First-principles data

Task: estimate the r²SCAN with a full core hole result for an O atom (neighbours Ga at 1.91 Å (which has 4 O), In at 2.21 Å (4 O), In at 2.33 Å (6 O), In at 2.42 Å (6 O); 1.95 Å from the defect) at an O vacancy (charge +2; the missing O was bonded to 3 In and 1 Zn; nearest metals In at 2.2 Å, Zn at 2.3 Å, In at 2.4 Å, In at 2.6 Å and Ga at 3.1 Å) in InGaZnO4 in the amorphous phase (1 eV broadening, energy scale calibrated to ZnO's measured peak) (remark: such values missed their lab check; a learned potential made the glass).
Answer: oxygen K-edge photoabsorption onset (defined by σ reaching 0.25 Mb) 531.97 eV, E_centroid (O K-edge XAS, 528–548 eV) 538.07 eV, O K-edge XANES peak energy (peak 1 of 3) 533.2 eV, energy of the 2nd of 3 peaks in the O K-edge XANES 540.3 eV and energy of the 3rd of 3 peaks in the O K-edge XAS spectrum 546.5 eV

Q: What does harmonic transition-state theory on optB88-vdW//rev-vdW-DF2 give for the bond-breaking step MoBr4* → MoBr3* + Br* on iodine-precovered molybdenum (110), 5.3 I nm⁻² (1.12 nm² cell) (remark: the same calculation in rev-vdW-DF2 missed its lab check on clean surfaces' barriers; the layer rearranges into a higher form than its reference, and a lower one may exist; the barrier may be too high, as the path starts above the reactants' lowest state; the barrier may be too low, as DFT didn't follow the whole path)?
A: The log10 of the forward rate constant in s⁻¹ at 200 °C is -0.2, the log10 of the forward rate constant in s⁻¹ at 300 °C is 2.0, the log10 of the forward rate constant in s⁻¹ at 400 °C is 3.6 and the log10 of the reverse rate coefficient in s⁻¹ per surface site at 300 °C, for unit coverages of the reacting species is -4.8.